Simulation summary

| compound | symmetry | system | theory | result | experiment |
|---|---|---|---|---|---|
| corundum-type In2O3 | - | shear strain of +6.75% between the [1-100] and [11-20] directions | r2SCAN+D4 | computed band gap 1.73 eV | unstrained In2O3 (corundum type, R-3c): band gap = 3.0 eV (approximate) |
| Y2FeC | Immm | spins alternating (110) planes | r2SCAN | volume 21.4 Å³/atom | - |
| LaNO2Ti | I212121, No. 24 | - | PBEsol | computed band gap 1.28 eV | - |
| PbCd2HgSe4 | Aem2 | - | HSE06 | computed band gap 1.47 eV | - |